DFT results

| Formula | Symmetry | Case | Method | Remark | Magnetization M [Bohr magnetons per atom] |
|---|---|---|---|---|---|
| MnGaAl | #131 | - | DFT (r2SCAN) | - | 0.66 |
| Sc4Fe3Ru | #229 | - | hybrid DFT (HSE06) | doubtful: the cell isn't fully relaxed | 1.01 |
| TaIrCoNi | #119 | - | PBEsol+SOC | - | 0.25 |
| Mn4Pd3Cu | #123 | - | hybrid DFT (HSE06) | not the ground state | 2.33 |
| Rh2MnAl | #123 | - | optB88-vdW | - | 1.00 |
| Fe2Ni3Pd | #123 | - | MS-PBEl | - | 1.30 |
| RbCrF6 | #148 | - | TASK | - | 0.12 |
| MnAlIn | #74 | - | hybrid DFT (HSE06) | not the ground state | 1.15 |
| Nb2Mo2Se5Te3 | #156 | - | hybrid DFT (HSE06) | - | 0.15 |
| VWRhNi | Pmmm | on the lattice of VWRhPt | DFT-PBEsol | - | 0.00 |
| V3Cu5 | #38 | - | DFT (r2SCAN) | doubtful | 0.42 |
| TiAu2 | #139 | - | AM05 | - | 0.08 |
| CrCu3Te3Se | #160 | - | hybrid DFT (HSE06) | - | 0.13 |
| FeNi4Ge3 | #123 | - | rev-vdW-DF2 | - | 0.42 |
| MnGaSn | #107 | +1% biaxial strain parallel to (001) | DFT (LDA) | - | 0.00 |
| L12 CrNi3 | Pm-3m | - | PBEsol+SOC | - | 0.54 |
| Mg3Nd | Fm-3m | - | LDA+U | - | 1.01 |
| Fe2Pt3 | #139 | fixed Fe2Ni3 cell | BLYP | - | 1.08 |
| LaBiTiAlO6 | #146 | - | hybrid DFT (HSE06) | - | 0.10 |
| LuCu2O4 | #88 | - | hybrid DFT (HSE06) | - | 0.14 |
| TiPtCoAl | #216 | - | WC | not the ground state | 0.40 |
| A15 V3Au | #223 | fixed V3Ga cell | DFT (r2SCAN) | - | 0.48 |
| ZrPdNiGa | #216 | fixed ZrPdNiSn cell | DFT (LDA) | - | 0.00 |
| Co2GaGe | Fm-3m | +4.5% biaxial strain in the (001) plane | TM | - | 0.33 |